First-principles data

Calculations on the Nb$_{Si}$ defect in diamond cubic Si in Fd$\bar{3}$m (charge state 0, S = 1/2, approximately D$_{2d}$ symmetry) with DD-PBE0 on HSE06 geometries yield a net spin on all the Nb atoms of 0.75 electrons and a net spin on all the Si atoms of 0.25 electrons.